crystal; space group; case; theory; remark; result
Fe7Co4Ni3; P4/mmm; Cu substituting for Fe (site 3 of 4), 14.3% Cu; GGA-PBEsol; -; "density of electronic states g(E) within roughly 0.4 eV on either side of the Fermi level 0.919 states/eV per atom; electron spin polarization in an energy window around EF -61.64 %; net spin magnetisation per cell 25.09 μB; largest single-site spin moment (m_max) 2.760 μB"
TaSiC2; No. 156; N_C (next to 3 Si and 1 Ta), +4.5% biaxial strain in the (0001) plane (indexed on the ordered cell), 5.56% N doping; GGA-PBE; -; density of electronic states g(E) within roughly 0.4 eV on either side of the Fermi level 0.408 states/eV per atom
TaSiAs; No. 129; Ge_Si, +1% biaxial strain in the (001) plane, 1/8 doping; GGA-PBEsol; -; density of electronic states g(E) within roughly 0.4 eV on either side of the Fermi level 0.250 states/eV per atom
WSiC2; No. 160; neutral V_Si, 28-atom supercell; r²SCAN; -; density of electronic states g(E) within roughly 0.4 eV on either side of the Fermi level 0.343 states/eV per atom
manganese platinum nickel antimonide Mn3PtNi2Sb3; No. 156; neutral V_Mn (next to 4 Ni), 36-atom supercell; GGA-PBEsol; -; "density of electronic states g(E) within roughly 0.4 eV on either side of the Fermi level 0.350 states/eV per atom; electron spin polarization in an energy window around EF 58.38 %; net spin magnetisation per cell 41.2 μB; largest single-site spin moment (m_max) 3.522 μB"
delta-HfN; -; -; revPBE; -; density of electronic states g(E) within roughly 0.4 eV on either side of the Fermi level 0.316 states/eV per atom
Pt6Se5STe6; No. 157; -; PBE+D3(BJ); doubtful; density of electronic states g(E) within roughly 0.4 eV on either side of the Fermi level 0.363 states/eV per atom
Ge2Si3C3Sn2; No. 8; neutral V_Sn (4-fold site), 30-atom supercell; GGA-PBEsol; -; density of electronic states g(E) within roughly 0.4 eV on either side of the Fermi level 0.279 states/eV per atom
AlB2-type MoB2; -; -; optB88-vdW; -; density of electronic states g(E) within roughly 0.4 eV on either side of the Fermi level 0.510 states/eV per atom
TaMoSSe3; P3m1; As substituting for Se (site 2 of 3), 1 in 12; optB88-vdW; -; density of electronic states g(E) within roughly 0.4 eV on either side of the Fermi level 0.482 states/eV per atom
titanium molybdenum carbide TiMo3C4; No. 187; -; AM05; -; "density of electronic states g(E) within roughly 0.4 eV on either side of the Fermi level 0.648 states/eV per atom; largest single-site spin moment (m_max) 0.000 μB"
WMoGe2Si2; No. 38; -; r²SCAN; -; density of electronic states g(E) within roughly 0.4 eV on either side of the Fermi level 0.154 states/eV per atom